Calculated properties

crystal  case  functional  remark  surface-ward force on the departing fragment at 221.8 fs [eV/Å]  surface-ward force on the departing fragment at 283.3 fs [eV/Å]  surface-ward force on the departing fragment at 355.3 fs [eV/Å]
rearranged form of amorphous HfO2 with F, then modified (added HF: 1.7 per nm²)  recoil ejection of HfF5 from the surface, kick along the outward normal to the group HfF5 as a whole with ligands that it shared with its neighbours, which has 1 Hf-O and 4 F-Hf bonds to the surface and whose Hf lies 1.84 Å below the highest atom, 1.19 nm² cell at 0 K, one trajectory after a recoil of 10.25 eV, the departing fragment being the kicked atoms with any ligands that hung on them, less any that have broken away  r²SCAN molecular dynamics  may be off, as the trajectory didn't conserve energy well; a learned potential made the glass  1.10  0.31  0.26